First-principles data

1. a free-standing (001) film of 3 cation layers cut from polar orthorhombic (Pca21) HfO2, polar axis c, with 2 H2O taken up on each face and 1 × (H⁺ taken off on the positive face and H⁺ added on the negative face) per 26 Å² cell: one-shot HSE06 on r2SCAN+rVV10 orbitals and geometries (remark: not checked against measurements; sensitive to the arrangement of H) shift in bulk-based ionization potential from the bare-slab value (averaged over both surfaces) -1.77 eV